Within MACE-MPA-0+D3(BJ) (machine-learned potential), tetragonal MgZnO2(110) in P4/mmm (8.5 Å thick) is found to have a surface energy of 1.10 J/m².

Within PET-OMat-S (machine-learned potential), orthorhombic LaGaSb2(110) in C2221 (4.3 Å thick) is found to have a surface energy of 0.68 J/m².

trigonal CdZnSeTe(11-20) in P3m1 (8.5 Å thick) was studied in revPBE (remark: doubtful: it includes the strain energy of another functional's geometry), where its surface energy equals 0.05 J/m².

Within DFT-PBEsol, orthorhombic HfZr2N3(001) in Immm (14.4 Å thick) is found to have a surface energy of 2.82 J/m².

Within WC, the (11-20) surface of PtAu in P-6m2 (7.0 Å film) (remark: doubtful: it includes the strain energy of another functional's geometry) is found to have a surface energy of 1.80 J/m².

Within DFT (LDA), rhombohedral CsICl2(11-20) in R-3m (12.0 Å thick) is found to have a surface energy of 0.14 J/m².

monoclinic VReSi4(100) in C2/m (11.5 Å thick) was studied in DFT (r2SCAN) (remark: doubtful: it includes the strain energy of another functional's geometry), where its surface energy equals 2.55 J/m².

Within PET-OMat-S (machine-learned potential), the (11-20) surface of WSiC2 in P3m1 (7.8 Å film) is found to have a surface energy of 1.85 J/m².

orthorhombic Cu2GeSe3(010) in Imm2 (17.8 Å thick) was studied in PET-MAD-S 1.6 (machine-learned potential), where its surface energy equals 0.30 J/m².

Within DFT-PBEsol, the (110) surface of rock-salt RbBr in Fm-3m (7.3 Å film) is found to have a surface energy of 0.22 J/m².

Within DFT-PBEsol, rhombohedral Li3InGa(11-20) in R3m (4.5 Å thick) is found to have a surface energy of 0.70 J/m².

rhombohedral KTiS2(11-20) in R-3m (7.3 Å thick) was studied in DFT-PBE, where its surface energy equals 0.29 J/m².

trigonal Sn2GeSeTe2(11-20) in P3m1 (6.5 Å thick) was studied in WC (remark: doubtful: it includes the strain energy of another functional's geometry), where its surface energy equals 0.48 J/m².

Within DFT-PBE, trigonal PtAu2Cu9(0001) in P-3m1 (6.4 Å thick) (remark: doubtful: it includes the strain energy of another functional's geometry) is found to have a surface energy of 1.46 J/m².

Within PET-MAD-S 1.6 (machine-learned potential), rhombohedral Sb(11-20) (13.0 Å thick) is found to have a surface energy of 0.50 J/m².

Within DFT (r2SCAN), monoclinic ZrVSe4(010) in Pc (6.3 Å thick) (remark: doubtful: it includes the strain energy of another functional's geometry) is found to have a surface energy of 0.61 J/m².

monoclinic KSb2(010) in C2/m (6.3 Å thick) was studied in DFT (r2SCAN), where its surface energy equals 0.34 J/m².

orthorhombic WGeSi(001) in Cmcm (11.6 Å thick) was studied in PET-MAD-S 1.6 (machine-learned potential), where its surface energy equals 1.69 J/m².

CuPt-ordered Ga2PAs(11-20) in R3m (3.9 Å thick) was studied in SCAN (remark: doubtful: it includes the strain energy of another functional's geometry), where its surface energy equals 0.63 J/m².

orthorhombic AuIn4(110) in Ccce (8.3 Å thick) was studied in DFT-PBEsol, where its surface energy equals 0.63 J/m².

orthorhombic FePdNi(010) in Imm2 (3.5 Å thick) was studied in EAM (force field), where its surface energy equals 1.76 J/m².

Within PET-OMAD-S (machine-learned potential), orthorhombic MgCd2Te3(010) in Imm2 (6.9 Å thick) is found to have a surface energy of 0.28 J/m².

Within Buckingham (force field), orthorhombic TiO2(001) in Pnma (18.1 Å thick) is found to have a surface energy of 0.74 J/m². As measured, TiO2 (rutile, P42/mnm) has a mean surface energy of 2.2 J/m² (calorimetry).

monoclinic As2Te3(100) (7.0 Å thick) was studied in DFT-PBE, where its surface energy equals 0.04 J/m².

Within DFT-PBE, orthorhombic MoGe2(010) (3.5 Å thick) is found to have a surface energy of 1.60 J/m².

rock-salt BaSe(001) (16.4 Å thick) was studied in DFT-PBEsol, where its surface energy equals 0.33 J/m².

tetragonal KInTe2(101) in I4/mcm (8.5 Å thick) was studied in RPBE+D3 (remark: doubtful: it includes the strain energy of another functional's geometry), where its surface energy equals 0.42 J/m².

tetragonal MgCdS2(110) in P4/mmm (13.3 Å thick) was studied in DFT-PBEsol, where its surface energy equals 0.41 J/m².

trigonal GaAlNAs(11-20) in P3m1 (7.1 Å thick) was studied in DFT-PBEsol, where its surface energy equals 0.17 J/m².

Within SevenNet-l3i5 (machine-learned potential), orthorhombic Ag2CuAl2(010) in Immm (5.9 Å thick) is found to have a surface energy of 1.11 J/m².

Within PET-OMat-S (machine-learned potential), alpha-Bi2Pd(001) in C2/m (11.2 Å thick) is found to have a surface energy of 0.33 J/m².

orthorhombic ZrPtGe2(100) in Pmn21 (4.1 Å thick) was studied in PET-OMAD-S (machine-learned potential), where its surface energy equals 1.30 J/m².